Calculated properties

Ca3In3Ga (C2/m) was studied in DFT-r2SCAN, where its average volume of calcium atoms by Bader partitioning equals 16.3 Å^3, its average volume of indium atoms by Bader partitioning equals 39.7 Å^3 and its average volume of gallium atoms by Bader partitioning equals 28.2 Å^3.
AuRhTa (Imm2) was studied in DFT-r2SCAN, where its average volume of tantalum atoms by Bader partitioning equals 12.9 Å^3, its average volume of rhodium atoms by Bader partitioning equals 16.8 Å^3 and its average volume of gold atoms by Bader partitioning equals 18.9 Å^3.
Within r2SCAN+U, Co₄Cu₃O₁₂Zn (Im3̄) is found to have an average volume of copper atoms by Bader partitioning of 8.3 Å^3, an average volume of zinc atoms by Bader partitioning of 9.2 Å^3, an average volume of cobalt atoms by Bader partitioning of 6.8 Å^3 and an average volume of oxygen atoms by Bader partitioning of 9.5 Å^3.
Ba₄BiInO₈ (Cmmm) was studied in DFT-r2SCAN, where its average volume of barium atoms by Bader partitioning equals 24.4 Å^3, its average volume of bismuth atoms by Bader partitioning equals 11.9 Å^3, its average volume of indium atoms by Bader partitioning equals 11.2 Å^3 and its average volume of oxygen atoms by Bader partitioning equals 15.1 Å^3.